BeZn2CdTe4 (P-42m), on the lattice of BeMgZn2Te4 | HSE06 | computed bandgap 2.27 eV
zinc-blende ZnS (F-43m), +1.6% biaxial strain in the (110) plane, other dimensions held | QSGW | computed E$_g$^dir 3.957 eV [observed: ZnS (sphalerite, F-43m): band gap 3.8 eV (p-type)]
monoclinic NiCu$_2$SiO$_4$ (#10) | HSE06 | enthalpy of formation -1.59 eV/atom
tetragonal Zn$_2$AgZr$_3$ (#99) | MACE-MPA-0 (machine-learned potential) | lowest q = 0 optical phonon frequency ν$_{opt}$ (minus sign if imaginary) 71.58 cm-1